Within DFT-r2SCAN, an O vacancy near the interface of monoclinic HfO2(001) on amorphous SiO2 (6.2 Å into the amorphous SiO2 from interface 1) (remark: one site in one model; a metastable level in HSE06; includes a wider rearrangement of the stack; the same calculation in HSE06 missed its lab check) is found to have a transition level above valence band of monoclinic HfO2 (+2/+1) of 2.39 eV.